Calculated properties

HSE06 + SOC run on SiS [Cmc21] finished: thermopower S (undoped, T = 600 K) = -141 μV/K, thermopower S (undoped, T = 900 K) = -117 μV/K
HSE06 + SOC run on monoclinic HfVO4F [C2/m], p-type transport (remark: The holes are so heavy that they may hop rather than move in bands, which the calculation assumes) finished: Seebeck coefficient S at room temperature and doping concentration 1e+18 cm⁻³ = 782 μV/K, Seebeck coefficient S at room temperature and doping concentration 1e+19 cm⁻³ = 584 μV/K, Seebeck coefficient S at room temperature and doping concentration 1e+20 cm⁻³ = 385 μV/K, Seebeck coefficient S at room temperature and doping concentration 1e+21 cm⁻³ = 185 μV/K